Calculated properties

compound; space group; system; method; remark; result
Sr2TiOsO6; Fm-3m; neutral O vacancy, 40-atom cell; HSE06 hybrid DFT; doubtful: the run may have ended in a false, metastable or unconverged electronic or spin state; density of states within about 0.4 eV of the Fermi energy 0.357 states/eV per atom
Ba2Ag4Sn3Bi; P-4m2; In substituting for Sn (4-fold site), 1 in 12; mBEEF; -; density of states within about 0.4 eV of the Fermi energy 0.434 states/eV per atom
Sc5Bi3S; P63/mcm; W substituting for Bi, 16.7% W; DFT (PBEsol); -; density of states within about 0.4 eV of the Fermi energy 0.643 states/eV per atom
MoReSn2S8; P1; Sb substituting for Sn (site 1 of 2), 1 in 6; rVV10; -; density of states within about 0.4 eV of the Fermi energy 0.376 states/eV per atom
triclinic AgCu3In; P-1, No. 2; neutral In vacancy (VIn), calculated in a cell of 30 atoms; SG4; -; density of states within about 0.4 eV of the Fermi energy 0.326 states/eV per atom
tetragonal PtPd12In3; P4/mmm, No. 123; substitutional Hg on the In site (HgIn) (site 1 of 2), on 1 of 6 sublattice sites; mBEEF; -; density of states within about 0.4 eV of the Fermi energy 0.910 states/eV per atom
tetragonal Ba2IrO4; I4/mmm, No. 139; substitutional Sc on the Ir site (ScIr), on 1 of 5 sublattice sites; DFT (PBEsol); -; density of states within about 0.4 eV of the Fermi energy 0.406 states/eV per atom
tetragonal Ti3Co4Al; P4/mmm, No. 123; -; r2SCAN meta-GGA; -; "density of states within about 0.4 eV of the Fermi energy 0.399 states/eV per atom; spin polarization P close to the Fermi level 81.58 %; largest local magnetic moment (spin contribution) 1.197 Bohr magnetons"
tetragonal Ni2C; I4/mcm, No. 140; -; SCAN; -; density of states within about 0.4 eV of the Fermi energy 0.479 states/eV per atom
trigonal MgSc2Pd3; P-3m1, No. 164; -; r2SCAN meta-GGA; -; density of states within about 0.4 eV of the Fermi energy 0.551 states/eV per atom
cubic TiCu2Al; Fm-3m, No. 225; substitutional Sb on the Cu site (SbCu), on 1 of 16 sublattice sites; r2SCAN meta-GGA; -; density of states within about 0.4 eV of the Fermi energy 0.471 states/eV per atom
monoclinic Ca4MgSn3; C2/c, No. 15; -; DFT (PBEsol); -; density of states within about 0.4 eV of the Fermi energy 0.631 states/eV per atom
tetragonal Ti12ZnGa3; P4/mmm, No. 123; neutral antisite Zn on the Ti sublattice (ZnTi) (site 2 of 5), calculated in a cell of 32 atoms; HSE06 hybrid DFT; -; density of states within about 0.4 eV of the Fermi energy 0.706 states/eV per atom
trigonal Ta2Sn3S2Se8; P3m1, No. 156; -; rVV10; -; density of states within about 0.4 eV of the Fermi energy 0.347 states/eV per atom
HfTaS2Te2; -; 2D slab; r2SCAN meta-GGA; -; density of states within about 0.4 eV of the Fermi energy 0.421 states/eV per atom
oP10-FeB4; -; -; HISS; -; density of states within about 0.4 eV of the Fermi energy 0.156 states/eV per atom
tetragonal YRu4P2; P4_2/mnm, No. 136; -; HSE12s; -; density of states within about 0.4 eV of the Fermi energy 0.563 states/eV per atom
cubic Ta2NbRu; Fm-3m, No. 225; -; MVS; -; density of states within about 0.4 eV of the Fermi energy 0.649 states/eV per atom
hexagonal Nb3NiS6; P6_322, No. 182; substitutional Ga on the Ni site (GaNi), on 1 of 4 sublattice sites; r2SCAN meta-GGA; -; "density of states within about 0.4 eV of the Fermi energy 0.337 states/eV per atom; spin polarization P close to the Fermi level 5.63 %; M_tot per cell 5.147 Bohr magnetons; largest local magnetic moment (spin contribution) 1.216 Bohr magnetons"
tetragonal Sr2AgAuBi2; P-4m2, No. 115; -; BLYP; -; "density of states within about 0.4 eV of the Fermi energy 0.163 states/eV per atom; mixing enthalpy with respect to F-43m SrAuBi and F-43m SrAgBi 1.305 meV atom⁻¹"
hexagonal Hf2NiAl3; P6_3/mmc, No. 194; neutral antisite Al on the Ni sublattice (AlNi), calculated in a cell of 36 atoms; DFT (PBEsol); -; density of states within about 0.4 eV of the Fermi energy 0.758 states/eV per atom
V3N5; Cmcm; -; revTPSS; -; density of states within about 0.4 eV of the Fermi energy 0.112 states/eV per atom
rhombohedral Hf3Zr3NbN8; R-3m, No. 166; substitutional W on the Zr site (WZr), on 1 of 6 sublattice sites; DFT (PBEsol); -; density of states within about 0.4 eV of the Fermi energy 0.291 states/eV per atom
Hf2TiTaS2Te5Se; Pm; -; r2SCAN+D3(BJ); -; "density of states within about 0.4 eV of the Fermi energy 0.416 states/eV per atom; mixing enthalpy with respect to Pm Hf3TaS2Te5Se and Pm Ti3TaS2Te5Se -3.935 meV atom⁻¹"
rhombohedral Sc3Pd2; R-3, No. 148; substitutional Hf on the Sc site (HfSc) (10-fold site), on 1 of 18 sublattice sites; HSE12s; -; density of states within about 0.4 eV of the Fermi energy 0.822 states/eV per atom
rhombohedral RhPd4; R-3m, No. 166; neutral N in an interstitial position (N_i), calculated in a cell of 35 atoms; r2SCAN+SOC; -; density of states within about 0.4 eV of the Fermi energy 1.544 states/eV per atom
trigonal Fe3Co2Ni3; P3m1, No. 156; -; DFT-LDA; -; "density of states within about 0.4 eV of the Fermi energy 1.423 states/eV per atom; spin polarization P close to the Fermi level -8.40 %; largest local magnetic moment (spin contribution) 2.163 Bohr magnetons"
D011 NiAl3; -; substitutional Ga on the Ni site (GaNi), on 1 of 8 sublattice sites; HSE06 hybrid DFT; -; density of states within about 0.4 eV of the Fermi energy 0.213 states/eV per atom
monoclinic HfMo11Ge4; Cc, No. 9; far configuration; DFT (PBEsol); -; density of states within about 0.4 eV of the Fermi energy 0.475 states/eV per atom
tetragonal Co2B; I4/mcm, No. 140; substitutional P on the B site (PB), x_P = 25%; r2SCAN meta-GGA; -; "density of states within about 0.4 eV of the Fermi energy 0.757 states/eV per atom; spin polarization P close to the Fermi level -65.09 %; M_tot per cell 9.723 Bohr magnetons; largest local magnetic moment (spin contribution) 1.321 Bohr magnetons"
tetragonal Ti4N3; I4/mmm, No. 139; neutral N vacancy (VN) (site 1 of 2), calculated in a cell of 35 atoms; DFT (PBEsol); -; density of states within about 0.4 eV of the Fermi energy 0.598 states/eV per atom
trigonal Ga2AlN2As; P3m1, No. 156; substitutional S on the As site (SAs) (next to 1 Al and 3 Ga), x_S = 25%; r2SCAN meta-GGA; doubtful: the cells may differ in a second way, such as a distortion that only some of them made, so their differences needn't come from the stated change; density of states within about 0.4 eV of the Fermi energy 0.128 states/eV per atom